Q: What does PBE give for a 2D form of TiO₂?
A: The mean nearest-neighbour distance is 1.980 angstrom, the vertical height h between the lowest and highest atoms is 1.933 angstrom, the lattice parameter a is 2.993 angstrom and the avg. NN distance at the O site (3 neighbors) is 1.980 angstrom.

Q: What does r²SCAN give for rock-salt ScBi?
A: The cell volume per atom is 27 Å^3/atom.

Task: estimate the PBEsol result for Y₂MnFePb₂ in P4̄m2, No. 115.
Answer: formation energy from the elements -0.1 eV per atom

Q: What does HSE06@PBE give for InGaAlSb₃ in Cm, No. 8?
A: The theoretical direct band gap is 0.853 eV.

Q: What does PBE give for Ba₂ZrTiO₆ in P4/mmm, No. 123 (-1% (110) biaxial strain)?
A: The lattice parameter a is 4.145 angstrom, the c-axis lattice parameter is 8.152 angstrom, the crystal density is 6.043 g cm⁻³, the mean nearest-neighbour distance is 2.189 angstrom, the minimum first-shell distance around Zr is 2.073 angstrom and the maximum first-shell bond length around zirconium is 2.132 angstrom.

Task: estimate the PBEsol result for Sn₅Ge in F222, No. 22.
Answer: cell volume per atom 25 Å^3/atom

Task: estimate the GW (G0W0 from PBE) result for Cd2SeTe in P3m1.
Answer: theoretical bandgap energy 0.9 eV

Q: What does PET-OMat-S (machine-learned potential) give for CuAu-ordered Ga2SbAs in P-4m2 (+1.6% biaxial strain in the (100) plane)?
A: The cell volume per atom is 28 Å^3/atom.

Task: estimate the r²SCAN result for alpha-LiBi (remark: without LO-TO splitting).
Answer: highest Γ-point phonon frequency 249 cm⁻¹

Q: What does PBE give for Zn2HfSnO6 in R3?
A: The lattice parameter a is 5.340 angstrom, the c-axis lattice parameter is 14.41 angstrom, the crystal density is 7.335 g cm⁻³ and the mean nearest-neighbour distance is 2.005 angstrom.

Q: What does r²SCAN give for ordered Ta₀.₅Nb₀.₅Ru in P4mm, No. 99 (+1.5% (110) biaxial strain)?
A: The lattice parameter a is 3.050 angstrom, the c-axis lattice parameter is 27.70 angstrom, the crystal density is 12.28 g cm⁻³, the mean nearest-neighbour distance is 2.679 angstrom, the minimum first-shell distance around Ru is 2.613 angstrom and the maximum first-shell bond length around ruthenium is 3.348 angstrom.

Experimentally, unstrained CdGeP2 (I-42d) has a band gap of 1.8 eV.
Task: estimate the rVV10 result for chalcopyrite CdGeP₂ ([100] axis strained uniaxially by +1.5%).
Answer: theoretical direct band gap 0.673 eV

Task: estimate the SevenNet-l3i5 (machine-learned potential) result for RuPt2Ni3Si3 in Amm2.
Answer: B0 230 GPa

Q: What does PBE+U give for Ce₃ZrO₈ in P4/mmm, No. 123?
A: The B0 is 194 GPa.

Task: estimate the PBE result for ZrTa3Si8 in Amm2.
Answer: theoretical bandgap energy 0.0 eV

Q: What does rev-vdW-DF2 give for PtReS₄ in P2/m, No. 10?
A: The minimum first-shell distance around Re is 2.384 angstrom and the maximum first-shell bond length around rhenium is 2.403 angstrom.